{"compound": "Ba2Ta2O7", "space_group": "Cmcm", "method": "r²SCAN+rVV10", "shear modulus [GPa]": 70, "E [GPa]": 174}
{"compound": "pentavanadium trisilicide", "space_group": "I4/mcm", "system": "He_i center", "method": "DFT (r2SCAN)", "change in total magnetic moment of the cell on adding one He atom [Bohr magnetons]": 0.00}
{"compound": "Cu15AuP16N32", "space_group": "I-4", "method": "DFT (r2SCAN)", "crystallographic density D_x [g/cm3]": 5.61, "E_compound − E_competing phases [meV per atom]": 53, "cohesive energy [eV/atom]": 4.44}
{"compound": "TiW7", "space_group": "Im-3m", "system": "(310) surface plane", "method": "DFT (r2SCAN)", "E_surf [J/m^2]": 3.9}
{"compound": "skutterudite rhodium triarsenide", "method": "DFT (r2SCAN)", "shear modulus [GPa]": 84, "E [GPa]": 207}
{"compound": "MoGa31Sb24As8", "space_group": "Cm", "method": "r²SCAN+rVV10", "calculated band-gap energy [eV]": 0.1}
{"compound": "MgZrN2", "space_group": "I41/amd", "method": "DFT (r2SCAN)", "bulk modulus K [GPa]": 198}
{"compound": "ScTaC", "space_group": "Pmmn", "system": "(001) surface plane", "method": "r²SCAN+rVV10", "E_surf [J/m^2]": 1.4}
{"compound": "Ag18MnN6Se5O18", "space_group": "P1", "method": "DFT (r2SCAN)", "remark": "the magnetic order is undecided", "magnetization M [μ_B/atom]": 0.0}
{"compound": "Mg31TlGe16", "space_group": "I-43m", "system": "element: Tl", "method": "a learned potential, harmonic, on a structure that the potential relaxed and DFT didn't", "lowest Γ-point optical phonon frequency from a machine-learned potential (negative if imaginary) [cm-1]": 62, "highest Γ-point phonon frequency without LO-TO splitting (machine-learning potential) [cm-1]": 329, "lowest phonon frequency at cell-doubling wavevectors from a machine-learning potential (negative if imaginary) [cm-1]": 52, "most negative phonon frequency (MLIP, 0 if no imaginary modes) [cm-1]": 0, "highest phonon frequency from a machine-learned interatomic potential [cm-1]": 329, "first moment of the normalised phonon DOS from a machine-learned potential [cm-1]": 188}
{"compound": "Mg32SnSi15", "space_group": "Im-3m", "method": "r²SCANh", "formation enthalpy [eV/atom]": -0.2}
{"compound": "MnFe4", "space_group": "Fmmm", "system": "(100) surface plane", "method": "DFT (r2SCAN)", "workfunction [eV]": 3.7}